Simulation summary

[r2SCAN] tetragonal SrPr₄Sn₁₅ in P4/mmm, Clᵢ defect (remark: 4f moments left out): change in total cell magnetisation on addition of one chlorine atom = 0.00 μ_B